Computed values

formula & theory & remark & thermochemical threshold energy at 0 K [eV] \\
\hline
gas-phase dissociative electron attachment e⁻ + As(OMe) → As + OCH3⁻ & ωB97M-V//ωB97X-D3(BJ) & not checked against measurements & 1.22 \\
gas-phase dissociative ionization e⁻ + SiHMe(OEt)2 → SiHMe(OEt)⁺ + OEt + 2 e⁻ & CCSD(T)//ωB97X-D3(BJ) & not checked against measurements; a structure keeps a stray imaginary mode & 11.54 \\
gas-phase dissociative electron attachment e⁻ + Ta(NtBu)(NEtMe)2 → Ta(NEtMe)2 + NtBu⁻ & PBE0-D3(BJ)//ωB97X-D3(BJ) & not checked against measurements & 5.65 \\
gas-phase dissociative ionization e⁻ + Si(O)MeF → Si(O)Me⁺ + F + 2 e⁻ & B2GP-PLYP-D3(BJ)//ωB97X-D3(BJ) & not checked against measurements & 14.47 \\